According to DFT (r2SCAN), Cs2NaIrH6 (P-3m1) has a CBM effective mass of 0.48 m0.